DFT results

* KNa₂GaH₆ in Fm-3m: SG4 (remark: doubtful) harmonic mean of the directional hole effective masses 5.705 m_e
* CaMg₃C₆ in Pm: r2SCAN harmonic mean of the directional hole effective masses 1.425 m_e, shear modulus (VRH average) 33.00 GPa, Hill-averaged Young's modulus 87.76 GPa, ΔE_mix vs. Pnnm Mg₂C₃ and Pnnm Ca₂C₃ 23.9 meV per atom, VRH Poisson's ratio 0.330, aggregate compressional wave velocity V_P 7.588 km s⁻¹
* CdPSe₂S in C2/m, 2D slab, 1L: LDA harmonic mean of the directional hole effective masses 0.542 m_e
* CaLi₄As₂ in C2/m: PBEsol harmonic mean of the directional hole effective masses 0.316 m_e
* CsKMg2SbAs in Imm2: LDA harmonic mean of the directional hole effective masses 0.529 m_e
* Tl2InN3O6 in C2: MGGAC harmonic mean of the directional hole effective masses 1.690 m_e
* Pb₂SnSTe₂ in P3m1: r2SCAN (remark: doubtful) harmonic mean of the directional hole effective masses 0.182 m_e
* SrCaY₄O₈ in Amm2: mBJ (remark: doubtful) harmonic mean of the directional hole effective masses 1.797 m_e
* Cu₂HgSiS₃Se in Cm: PBEsol harmonic mean of the directional hole effective masses 0.414 m_e, shear modulus (VRH average) 28.76 GPa, Hill-averaged Young's modulus 77.08 GPa, VRH Poisson's ratio 0.340, aggregate compressional wave velocity V_P 4.586 km s⁻¹
* Fr2Ni3S4 in Fmmm: r²SCAN+rVV10 (remark: doubtful) harmonic mean of the directional hole effective masses 2.198 m_e
* Na2ZnTiSSe3 in Cm: PBEsol (remark: doubtful) harmonic mean of the directional hole effective masses 0.954 m_e
* Ba₂SrS₃ in P-3m1: LDA harmonic mean of the directional hole effective masses 0.534 m_e
* Bi₂VSbO₈ in I-4: HSEsol+SOC harmonic mean of the directional hole effective masses 1.192 m_e, shear modulus (VRH average) 27.79 GPa, Hill-averaged Young's modulus 78.30 GPa, highest Gamma-point phonon wavenumber of the calculated cell 835.9 1/cm, VRH Poisson's ratio 0.409, aggregate compressional wave velocity V_P 4.822 km s⁻¹
* Pb₃P₂Se₆ in P-3: PBEsol harmonic mean of the directional hole effective masses 0.281 m_e, shear modulus (VRH average) 10.77 GPa, Hill-averaged Young's modulus 29.45 GPa, single-crystal elastic constant C11 50.07 GPa, single-crystal elastic constant C12 31.12 GPa, single-crystal elastic constant C13 27.67 GPa
* InSc₃O₆ in Cm: mBJ harmonic mean of the directional hole effective masses 2.977 m_e
* CsYSnCl6 in P312: r2SCAN (remark: doubtful) harmonic mean of the directional hole effective masses 6.535 m_e
* Sc₂S₃ in P-3m1, 2D slab, 1L: GLLB-SC (remark: doubtful) harmonic mean of the directional hole effective masses 0.422 m_e
* MgHgTeSe in Pm: GLLB-SC harmonic mean of the directional hole effective masses 0.511 m_e
* Ag2InGaGeO6 in C2: PBEsol harmonic mean of the directional hole effective masses 1.770 m_e, shear modulus (VRH average) 33.23 GPa, Hill-averaged Young's modulus 90.33 GPa, highest Gamma-point phonon wavenumber of the calculated cell 634.8 1/cm, ΔE_mix vs. C2/m Ag₂In₂GeO₆ and C2/m Ag₂Ga₂GeO₆ 12.85 meV per atom, VRH Poisson's ratio 0.359
* Ge₂ZrF₈ in C2/m, 2D slab, 1L: vdW-DF3-opt2 (remark: doubtful) harmonic mean of the directional hole effective masses 1.655 m_e
* Tl₇InTe₄ in P3m1: r2SCAN (remark: doubtful: the gap is so narrow that the bands may be inverted) harmonic mean of the directional hole effective masses 0.199 m_e
* SrPbSn₂O₆ in I-42m: optB88-vdW harmonic mean of the directional hole effective masses 1.536 m_e, highest Gamma-point phonon wavenumber of the calculated cell 684.6 1/cm
* Ag₂AuVSe₄ in P-42m: r2SCAN harmonic mean of the directional hole effective masses 0.537 m_e
* LaAuS2 in C2/m: PBEsol+D3(BJ) (remark: doubtful) harmonic mean of the directional hole effective masses 0.752 m_e
* La₅NO₂SeS₃ in Cm: PBEsol harmonic mean of the directional hole effective masses 1.930 m_e, ΔE_mix vs. C2/m La₅NO₂S₄ and C2/m La₅NO₂Se₄ 7.208 meV per atom
* Pb₂CdSnSe₄ in R3m: r2SCAN harmonic mean of the directional hole effective masses 0.251 m_e
* Cs3KSc2In2O8 in C2/m: PBEsol harmonic mean of the directional hole effective masses 0.894 m_e, ΔE_mix vs. P2/m K₂ScInO₄ and P2/m Cs₂ScInO₄ 15.23 meV per atom
* Sc₃InGaN₅ in Imm2: r2SCAN harmonic mean of the directional hole effective masses 0.519 m_e
* ordered MgSe₀.₅Te₀.₅ in R-3m: r2SCAN harmonic mean of the directional hole effective masses 0.348 m_e
* MnPd₂O₆ in P-31m, 2D slab, 1L: HSE12 harmonic mean of the directional hole effective masses 2.316 m_e, maximum atom-resolved spin moment 2.873 Bohr magnetons
* BaPbHfZrO₆ in F-43m: PBEsol (remark: doubtful) harmonic mean of the directional hole effective masses 1.579 m_e
* Na₃BaSr₂AsSb₂ in Amm2: mBJ harmonic mean of the directional hole effective masses 0.355 m_e